amorphous In-Ga-Zn oxide (In:Ga:Zn = 3:1:1), O atom (neighbours Ga at 1.95 Å (which has 5 O), Zn at 2.00 Å (4 O), In at 2.10 Å (5 O), In at 2.35 Å (6 O)), defect-free, quenched sample 2, 1 eV broadening, energy scale calibrated to ZnO's measured peak / r2SCAN with a full core hole (remark: such values missed their lab check; a learned potential made the glass) / X-ray absorption onset E_onset at the O K edge (0.25 Mb criterion): 532.15 eV / centroid energy of the O K-edge absorption spectrum between 528 and 548 eV: 538.47 eV / O K-edge XAS peak position (1st of 2 peaks): 534.6 eV / hν at the 2nd of 2 O K-edge absorption maxima: 539.2 eV
amorphous InGaZnO_x (In/Ga/Zn molar ratio 3/1/2), O atom (neighbours Ga at 1.84 Å (which has 4 O), Zn at 1.96 Å (4 O), In at 2.16 Å (6 O)), quench 1, defect-free, rearranged to lower energy, 1 eV broadening, energies calibrated to expt. ZnO peak / r2SCAN with a full core hole (remark: such values missed their lab check; a learned potential made the glass) / X-ray absorption onset E_onset at the O K edge (0.25 Mb criterion): 531.78 eV / centroid energy of the O K-edge absorption spectrum between 528 and 548 eV: 538.53 eV / O K-edge XAS peak position (1st of 3 peaks): 533.1 eV / hν at the 2nd of 3 O K-edge absorption maxima: 537.4 eV / position of the 3rd of 3 oxygen K-edge X-ray absorption peaks: 546.2 eV
am-InGaZnO4, O atom (neighbours Ga at 1.90 Å (which has 4 O), Ga at 1.90 Å (4 O), Zn at 2.09 Å (4 O), Zn at 2.20 Å (5 O); 2.72 Å from the defect) at an O vacancy (charge +2; the missing O was bonded to 1 Ga and 3 Zn; nearest metals Zn at 2.1 Å, Zn at 2.6 Å, Zn at 2.7 Å, Ga at 2.9 Å and In at 3.5 Å), smeared by 1 eV, energy axis anchored to the peak position measured for ZnO / LAK with a full core hole on r2SCAN geometries (remark: such values missed their lab check; a learned potential made the glass) / X-ray absorption onset E_onset at the O K edge (0.25 Mb criterion): 531.68 eV / centroid energy of the O K-edge absorption spectrum between 528 and 548 eV: 538.87 eV / O K-edge XAS peak position (1st of 4 peaks): 535.3 eV / hν at the 2nd of 4 O K-edge absorption maxima: 538.4 eV / position of the 3rd of 4 oxygen K-edge X-ray absorption peaks: 540.8 eV / energy position of peak 4 of 4 in the O K-edge X-ray absorption near-edge structure: 543.0 eV
amorphous InGaZnO_x (In/Ga/Zn molar ratio 4/2/3), O atom (neighbours Zn at 2.02 Å (which has 4 O), Zn at 2.05 Å (4 O), Zn at 2.11 Å (4 O), In at 2.13 Å (5 O); 2.62 Å from the defect) at an O vacancy (charge 0; the missing O was bonded to 2 In, 1 Ga and 1 Zn; nearest metals In at 1.7 Å, Zn at 1.9 Å, In at 2.5 Å, Ga at 2.6 Å and Zn at 3.5 Å), smeared by 1 eV, energy axis anchored to the peak position measured for ZnO / r2SCAN with a full core hole (remark: such values missed their lab check; a learned potential made the glass; it may ionize in a larger cell) / X-ray absorption onset E_onset at the O K edge (0.25 Mb criterion): 531.09 eV / centroid energy of the O K-edge absorption spectrum between 528 and 548 eV: 538.38 eV / O K-edge XAS peak position (1st of 3 peaks): 534.1 eV / hν at the 2nd of 3 O K-edge absorption maxima: 538.6 eV / position of the 3rd of 3 oxygen K-edge X-ray absorption peaks: 542.3 eV
amorphous InGaZnO_x (In/Ga/Zn molar ratio 1/1/4), O atom (neighbours Ga at 1.86 Å (which has 4 O), Zn at 1.97 Å (4 O), In at 2.06 Å (5 O)), quenched structure 1, no defects, broadening of 1 eV, energy axis shifted so the ZnO peak matches experiment / r2SCAN with half a core hole (remark: such values missed their lab check; a learned potential made the glass) / X-ray absorption onset E_onset at the O K edge (0.25 Mb criterion): 531.83 eV / centroid energy of the O K-edge absorption spectrum between 528 and 548 eV: 538.68 eV / O K-edge XAS peak position (1st of 3 peaks): 535.0 eV / hν at the 2nd of 3 O K-edge absorption maxima: 537.4 eV / position of the 3rd of 3 oxygen K-edge X-ray absorption peaks: 543.4 eV
amorphous Ga2O3, O atom (neighbours Ga at 1.88 Å (which has 5 O), Ga at 1.91 Å (5 O), Ga at 1.99 Å (5 O)), defect-free, quenched sample 1, 1 eV broadening, energy scale calibrated to ZnO's measured peak / LAK with a full core hole on r2SCAN geometries (remark: such values missed their lab check; a learned potential made the glass) / X-ray absorption onset E_onset at the O K edge (0.25 Mb criterion): 532.50 eV / centroid energy of the O K-edge absorption spectrum between 528 and 548 eV: 539.20 eV / O K-edge XAS peak position (1st of 4 peaks): 534.1 eV / hν at the 2nd of 4 O K-edge absorption maxima: 536.6 eV / position of the 3rd of 4 oxygen K-edge X-ray absorption peaks: 540.1 eV / energy position of peak 4 of 4 in the O K-edge X-ray absorption near-edge structure: 546.8 eV
am-In2O3, O atom (neighbours In at 2.11 Å (which has 5 O), In at 2.11 Å (5 O), In at 2.15 Å (5 O), In at 2.30 Å (5 O)), quenched structure 3, no defects, broadening of 1 eV, energy axis shifted so the ZnO peak matches experiment / r2SCAN with a full core hole (remark: such values missed their lab check; a learned potential made the glass) / X-ray absorption onset E_onset at the O K edge (0.25 Mb criterion): 531.94 eV / centroid energy of the O K-edge absorption spectrum between 528 and 548 eV: 538.44 eV / O K-edge XAS peak position (1st of 3 peaks): 533.5 eV / hν at the 2nd of 3 O K-edge absorption maxima: 539.5 eV / position of the 3rd of 3 oxygen K-edge X-ray absorption peaks: 544.6 eV
a-InGaO (In:Ga = 1:1), O atom (of a hydroxyl; neighbours Ga at 1.88 Å (which has 4 O), Ga at 2.12 Å (5 O), In at 2.39 Å (6 O); H at 0.999 Å; 1.0 Å from the defect) at interstitial H (charge +1; as a hydroxyl; nearest metals Ga at 2.3 Å, Ga at 2.3 Å, Ga at 2.5 Å, Ga at 2.9 Å and In at 3.2 Å), smeared by 1 eV, energy axis anchored to the peak position measured for ZnO / r2SCAN with half a core hole (remark: such values missed their lab check; a learned potential made the glass) / X-ray absorption onset E_onset at the O K edge (0.25 Mb criterion): 533.97 eV / centroid energy of the O K-edge absorption spectrum between 528 and 548 eV: 540.56 eV / O K-edge XAS peak position (1st of 3 peaks): 535.6 eV / hν at the 2nd of 3 O K-edge absorption maxima: 538.7 eV / position of the 3rd of 3 oxygen K-edge X-ray absorption peaks: 540.7 eV
amorphous In-Zn oxide (In:Zn = 1:3), mean spectrum of 8 random O atoms, defect-free, quenched sample 3, 1 eV broadening, energy scale calibrated to ZnO's measured peak / r2SCAN with half a core hole (remark: such values missed their lab check; a learned potential made the glass) / X-ray absorption onset E_onset at the O K edge (0.25 Mb criterion): 531.70 eV / centroid energy of the O K-edge absorption spectrum between 528 and 548 eV: 538.67 eV / O K-edge XAS peak position (only peak): 536.9 eV
amorphous InGaZnO_x (In/Ga/Zn molar ratio 5/1/3), O atom (neighbours Ga at 1.83 Å (which has 5 O), In at 2.10 Å (5 O), In at 2.16 Å (4 O); 3.34 Å from the defect) at an O vacancy (charge 0; the missing O was bonded to 3 In and 1 Zn; nearest metals In at 1.7 Å, In at 1.8 Å, In at 2.7 Å, Zn at 2.7 Å and In at 3.6 Å), smeared by 1 eV, energy axis anchored to the peak position measured for ZnO / r2SCAN with half a core hole (remark: such values missed their lab check; a learned potential made the glass) / X-ray absorption onset E_onset at the O K edge (0.25 Mb criterion): 531.37 eV / centroid energy of the O K-edge absorption spectrum between 528 and 548 eV: 538.70 eV / O K-edge XAS peak position (1st of 3 peaks): 535.5 eV / hν at the 2nd of 3 O K-edge absorption maxima: 538.4 eV / position of the 3rd of 3 oxygen K-edge X-ray absorption peaks: 544.4 eV
a-InGaO (In:Ga = 3:1), O atom (neighbours Ga at 1.91 Å (which has 4 O), In at 2.18 Å (5 O), In at 2.29 Å (6 O), In at 2.36 Å (6 O); 3.76 Å from the defect) at an O vacancy (charge +2; the missing O was bonded to 2 In and 2 Ga; nearest metals In at 2.2 Å, Ga at 2.4 Å, In at 2.5 Å, Ga at 2.6 Å and Ga at 3.4 Å), smeared by 1 eV, energy axis anchored to the peak position measured for ZnO / LAK with a full core hole on r2SCAN geometries (remark: such values missed their lab check; a learned potential made the glass; includes a lasting rearrangement of the glass) / X-ray absorption onset E_onset at the O K edge (0.25 Mb criterion): 532.04 eV / centroid energy of the O K-edge absorption spectrum between 528 and 548 eV: 538.11 eV / O K-edge XAS peak position (1st of 3 peaks): 534.1 eV / hν at the 2nd of 3 O K-edge absorption maxima: 536.9 eV / position of the 3rd of 3 oxygen K-edge X-ray absorption peaks: 540.5 eV
amorphous InGaZnO_x (In/Ga/Zn molar ratio 2/1/1), O atom (neighbours Ga at 1.94 Å (which has 5 O), Zn at 2.00 Å (5 O), In at 2.10 Å (5 O)), quenched structure 1, no defects, broadening of 1 eV, energy axis shifted so the ZnO peak matches experiment / r2SCAN with half a core hole (remark: such values missed their lab check; a learned potential made the glass) / X-ray absorption onset E_onset at the O K edge (0.25 Mb criterion): 531.76 eV / centroid energy of the O K-edge absorption spectrum between 528 and 548 eV: 538.53 eV / O K-edge XAS peak position (1st of 3 peaks): 535.2 eV / hν at the 2nd of 3 O K-edge absorption maxima: 537.8 eV / position of the 3rd of 3 oxygen K-edge X-ray absorption peaks: 540.5 eV